Simulation summary

Formula, Symmetry, System, Method, Remark, Ionization energy [eV]
Er2Pd2O7, Fd-3m, (110) surface, DFT-r2SCAN, 4f levels left out, 3.9
RuAl3O6 (10-11), R-3c, -, DFT-r2SCAN, -, 4.9
Cs2KHgInTeS3, P21/c, (10-1) surface, DFT-r2SCAN, -, 4.5
ZrCuSiAs-type LaZnAsO, P4/nmm, (102) surface, r²SCAN+rVV10, -, 3.8
LiTlBaMgP2O12S (0001), P-3, -, r²SCAN+rVV10, -, 9.9
cesium ditungstate (001), Cmce, -, r²SCAN+U+rVV10, -, 6.5
TiZnNa2S4 (100), I-4, -, DFT-r2SCAN, -, 6.4
CrAlO3 (01-12), R32, -, DFT-r2SCAN, -, 5.3